{"formula": "Sr₇ZnAl₁₂O₂₄Se₂", "sg": "R3m, no. 160", "xc": "DFT-HSE06", "volume [A^3/atom]": 17}
{"formula": "Ba2GeSe", "sg": "Cmcm", "xc": "DFT-r2SCAN", "magnetization M [μB per atom]": 0.0}